Crystal & Space group & Case & Functional & Remark & Result \\
\hline
MnNiCo$_2$ & I4/mmm & on the lattice of Co2NiAl & PBE & doubtful & density of states within about 0.2 eV of the Fermi energy 1.362 states/eV per atom; spin polarization near E$_F$ -40.12 % \\
rock-salt aluminum arsenide & Fm$\bar{3}$m & - & PBEsol & - & density of states within about 0.2 eV of the Fermi energy 0.400 states/eV per atom; avg. Fermi velocity v$_F$ 7.501 10⁵ m/s \\